DFT results

Within PBEsol on HSE06 bands with spin–orbit coupling, 1T-HfS₂ (P3̄m1) (under biaxial strain of +1.5% in the (0001) plane) is found to have a direction-averaged μ_e at 300 K of 20.63 cm² V⁻¹ s⁻¹, an average electron mobility μ_e parallel to the strain plane at 300 K of 27.53 cm² V⁻¹ s⁻¹, an electron mobility perpendicular to the strained plane at 300 K of 6.819 cm² V⁻¹ s⁻¹, a directionally averaged hole mobility at 300 K of 20.21 cm² V⁻¹ s⁻¹, a hole mobility at 300 K averaged over directions in the strained plane of 8.431 cm² V⁻¹ s⁻¹ and a hole mobility perpendicular to the strained plane at 300 K of 43.77 cm² V⁻¹ s⁻¹.

Within PBEsol on HSE06 bands with spin–orbit coupling, MgZnO2 (R3m) (at 4 GPa) is found to have a direction-averaged μ_e at 300 K of 212.6 cm² V⁻¹ s⁻¹, a basal-plane electron mobility at 300 K of 214.1 cm² V⁻¹ s⁻¹ and a c-axis electron mobility μ_n (300 K) of 209.6 cm² V⁻¹ s⁻¹.

Within PBEsol on HSE06 bands with spin–orbit coupling, Ga₂AlP₂As (I4̄m2) is found to have a direction-averaged μ_e at 300 K of 315.6 cm² V⁻¹ s⁻¹, a basal-plane electron mobility at 300 K of 283.8 cm² V⁻¹ s⁻¹, a c-axis electron mobility μ_n (300 K) of 379.1 cm² V⁻¹ s⁻¹, a directionally averaged hole mobility at 300 K of 294.6 cm² V⁻¹ s⁻¹, a hole mobility perpendicular to the c axis at 300 K of 322.7 cm² V⁻¹ s⁻¹ and a μ_h along c at 300 K of 238.2 cm² V⁻¹ s⁻¹.

Within PBEsol on HSE06 bands with spin–orbit coupling, KNa₂As (Fm3̄m) is found to have a direction-averaged μ_e at 300 K of 436.9 cm² V⁻¹ s⁻¹.

Within PBEsol on HSE06 bands with spin–orbit coupling, ordered AlP₀.₅As₀.₅ (R3m) (under biaxial strain of +2.25% in the (0001) plane) is found to have a direction-averaged μ_e at 300 K of 390.6 cm² V⁻¹ s⁻¹, an average electron mobility μ_e parallel to the strain plane at 300 K of 433.9 cm² V⁻¹ s⁻¹, an electron mobility perpendicular to the strained plane at 300 K of 303.9 cm² V⁻¹ s⁻¹ and a hole mobility perpendicular to the strained plane at 300 K of 453.4 cm² V⁻¹ s⁻¹.

ordered Sc₀.₅In₀.₂₅Al₀.₂₅N (Cm) was studied in PBEsol on HSE06 bands with spin–orbit coupling, where its direction-averaged μ_e at 300 K equals 199.6 cm² V⁻¹ s⁻¹ and its directionally averaged hole mobility at 300 K equals 94.38 cm² V⁻¹ s⁻¹.

RbScTe₂ (P3̄m1) was studied in PBEsol on HSE06 bands with spin–orbit coupling, where its direction-averaged μ_e at 300 K equals 19.27 cm² V⁻¹ s⁻¹, its basal-plane electron mobility at 300 K equals 25.09 cm² V⁻¹ s⁻¹, its c-axis electron mobility μ_n (300 K) equals 7.635 cm² V⁻¹ s⁻¹, its directionally averaged hole mobility at 300 K equals 81.94 cm² V⁻¹ s⁻¹, its hole mobility perpendicular to the c axis at 300 K equals 114.2 cm² V⁻¹ s⁻¹ and its μ_h along c at 300 K equals 17.34 cm² V⁻¹ s⁻¹.

Within PBEsol on HSE06 bands with spin–orbit coupling, BaZnAsH (P3m1) is found to have a direction-averaged μ_e at 300 K of 329.4 cm² V⁻¹ s⁻¹, a basal-plane electron mobility at 300 K of 458.8 cm² V⁻¹ s⁻¹, a c-axis electron mobility μ_n (300 K) of 70.53 cm² V⁻¹ s⁻¹, a directionally averaged hole mobility at 300 K of 96.29 cm² V⁻¹ s⁻¹, a hole mobility perpendicular to the c axis at 300 K of 127.8 cm² V⁻¹ s⁻¹ and a μ_h along c at 300 K of 33.32 cm² V⁻¹ s⁻¹.

Within PBEsol on HSE06 bands with spin–orbit coupling, Al₂CO (P4̄m2) is found to have a direction-averaged μ_e at 300 K of 519.3 cm² V⁻¹ s⁻¹, a basal-plane electron mobility at 300 K of 317.2 cm² V⁻¹ s⁻¹, a c-axis electron mobility μ_n (300 K) of 923.4 cm² V⁻¹ s⁻¹, a directionally averaged hole mobility at 300 K of 61.94 cm² V⁻¹ s⁻¹, a hole mobility perpendicular to the c axis at 300 K of 87.30 cm² V⁻¹ s⁻¹ and a μ_h along c at 300 K of 11.22 cm² V⁻¹ s⁻¹.

Within PBEsol on HSE06 bands with spin–orbit coupling, BeZnO₂ (I4̄2d) (under biaxial strain of +1.5% in the (100) plane) is found to have a direction-averaged μ_e at 300 K of 185.5 cm² V⁻¹ s⁻¹, an average electron mobility μ_e parallel to the strain plane at 300 K of 180.5 cm² V⁻¹ s⁻¹ and an electron mobility perpendicular to the strained plane at 300 K of 195.7 cm² V⁻¹ s⁻¹.

Within PBEsol on HSE06 bands with spin–orbit coupling, InGa3N4 (Amm2) (-1% biaxial strain in the (001) plane) is found to have a direction-averaged μ_e at 300 K of 2321 cm² V⁻¹ s⁻¹, an average electron mobility μ_e parallel to the strain plane at 300 K of 2351 cm² V⁻¹ s⁻¹, an electron mobility perpendicular to the strained plane at 300 K of 2262 cm² V⁻¹ s⁻¹, a directionally averaged hole mobility at 300 K of 141.7 cm² V⁻¹ s⁻¹, a hole mobility at 300 K averaged over directions in the strained plane of 171.4 cm² V⁻¹ s⁻¹ and a hole mobility perpendicular to the strained plane at 300 K of 82.31 cm² V⁻¹ s⁻¹.

zinc-blende Si₀.₅Ge₀.₅ (F4̄3m) was studied in PBEsol on HSE06 bands with spin–orbit coupling, where its direction-averaged μ_e at 300 K equals 937.7 cm² V⁻¹ s⁻¹, its average electron mobility μ_e parallel to the strain plane at 300 K equals 937.7 cm² V⁻¹ s⁻¹, its electron mobility perpendicular to the strained plane at 300 K equals 937.7 cm² V⁻¹ s⁻¹, its directionally averaged hole mobility at 300 K equals 1426 cm² V⁻¹ s⁻¹, its hole mobility at 300 K averaged over directions in the strained plane equals 1426 cm² V⁻¹ s⁻¹ and its hole mobility perpendicular to the strained plane at 300 K equals 1426 cm² V⁻¹ s⁻¹.